crystal & space group & functional & remark & result \\
\hline
Cs₂Zn₃SiP₄ & C222 & DFT-r2SCAN & - & energy separation between the two highest valence bands 0.01 eV \\
erbium platinum fluoride (ErPtF₇) & P2₁/c & r2SCAN shifted to the HSE06 gap & 4f levels left out & direct absorption edge (α = 1 μm⁻¹) 4.79 eV; theoretical onset–gap separation (E_onset − E_gap) 0.19 eV; direct absorption edge (α = 10 μm⁻¹) 5.11 eV; direct optical absorption coefficient α at λ = 589 nm 0.00 per μm; limiting efficiency of a 0.5-micrometre-thick solar cell based on the direct absorption spectrum 0.0 % \\